Calculated properties

## 4H-silicon carbide, interstitial chromium
r2SCAN results
Bader charge of the Cr atom (defect charge +3): 1.17 e
Bader charge of the Cr atom (defect charge +2): 0.83 e
Bader charge of the Cr atom (defect charge +1): 0.45 e
Bader charge of the Cr atom (defect charge 0): 0.25 e

## hexagonal lanthanum oxide [P-3m1, no. 164], chromium-on-lanthanum substitution
r2SCAN results
Bader charge of the Cr atom (defect charge -3): 0.56 e